Task: estimate the PBE result for a (110)-oriented surface of L10 NiFe (P4/mmm) (8.9 Å film).
Answer: mean density of states in a window of roughly ±0.2 eV centred on EF 0.884 states/eV per atom, spin polarization around the Fermi energy -66.84 % and largest local magnetic moment (spin contribution) 2.948 μ_B